Simulation summary

formula & symmetry & case & functional & remark & result \\
\hline
the reaction cyclo[CH2CH2CH2CH2CH2CH]* → cyclo[CH2CH2CH2CH2CHCH]* + H* on Ir(111) & - & - & optB88-vdW//rev-vdW-DF2 & the same calculation in rev-vdW-DF2 missed its lab check & activation energy from the adsorbed reactant 0.68 eV \\
Ru_Al at the 35.4° Σ27 (1 $\bar{4}$ 1)/($\bar{1}$1 $\bar{4}$ 5) asymmetric GB in RuAl (CsCl structure) & - & lowest-energy of the configurations sampled, 3.53 antisite atoms nm⁻² & LAK + Landauer transport & the same calculation in r2SCAN missed its lab check on pure metals' clean boundaries; without spin, though a magnetic state lies lower & AR 1.89 fΩ m²; mean reflection coefficient for electrons arriving from the (1 $\bar{4}$ 1) grain 70.9 %; mean reflection coefficient for electrons arriving from the ($\bar{1}$1 $\bar{4}$ 5) grain 71.9 %; ballistic Landauer conductance per unit area 0.3787 ×10¹⁵ S/m² \\
aqueous conversion of [Ga(CH3N5)(OH)2(H2O)3]⁺ (octahedral, singlet, ligand bound by 1 ring N, protonated at ring N) to [Ga(CH3N5)(OH)2(H2O)2]⁺ (trigonal bipyramidal, singlet, ligand bound by 1 ring N, protonated at ring N) & - & balanced by liquid water; ligand, in any protonation state: 5-aminotetrazolate & r2SCAN-D4/SMD//B3LYP-D4 with no outer waters & not checked against measurements & change in standard Gibbs free energy at 25 °C -8.0 kJ/mol \\
reaction TiCpCl3* + SiI3* → TiCpCl2* + SiClI3* on Si-terminated TiSi(210) (axes b < c < a) & - & - & harmonic transition-state theory on optB88-vdW//rev-vdW-DF2 & the same calculation in rev-vdW-DF2 missed its lab check on barriers; an adsorbate has partly split; a lower path, on which other bonds change too, may exist; a much lower path may exist; further bonds break past the saddle & log10 of the forward reaction rate per site in s⁻¹ at unit coverages and 200 °C -0.9; log10 of the forward reaction rate per site in s⁻¹ at unit coverages and 300 °C 1.3; log10 of the forward reaction rate per site in s⁻¹ at unit coverages and 400 °C 2.9; log10 of the reverse rate constant in s⁻¹ at 300 °C, per site at unit coverages 3.2 \\
polar orthorhombic Hf$_{0.5}$Zr$_{0.5}$O$_{2}$ (space group 29) with cation-site Mg at 6.25% and compensating O vacancies on 3.12% of the O sublattice & - & no applied stress, one SQS realization with cell contents Hf$_{15}$Zr$_{15}$Mg$_{2}$O$_{62}$ & DFT-PBEsol & not checked against measurements & bulk modulus (Voigt–Reuss–Hill average) 203 GPa; shear modulus G (VRH) 94 GPa \\
GaAl$_{7}$N$_{8}$ & Cm, monoclinic & Ti substitutional on Al (Ti$_{\mathrm{Al}}$), chemically ordered alloy, 4b site, 4 N neighbors, mean bond length 1.89 Å & DD-RSH-CAM & this method missed its lab check on levels & spectral width of the emission at room temperature (h⁺ capture, initial q = 0) 0.68 eV \\
Si DB with three C nearest neighbours near the interface of SiO$_{2}$/4H-SiC, polar faces & - & interface 1 (SiO$_{2}$ on the silicon face, (0001), of 4H-SiC), 0.8 Å into the 4H-SiC & hybrid DFT (HSE06) & one site in one model; shallow levels aren't counted & most stable defect charge state at the valence-band edge of 4H-SiC 1 e; stable charge state at the CBM of 4H-SiC -1 e \\
oxygen vacancy (V_O) close to the interface between amorphous HfO$_{2}$ and amorphous InGa$_{3}$Zn$_{2}$O$_{8}$ & - & 0.1 Å from interface 2 in a-HfO$_{2}$, coordinated by 2 Hf, 1 In and 1 Zn & DFT (r2SCAN) & one site in one model; one charge is only metastable; not converged with the cell's size; the same calculation in HSE06 missed its lab check & +1/0 trap level above the valence band edge of amorphous InGa$_{3}$Zn$_{2}$O$_{8}$ 1.73 eV \\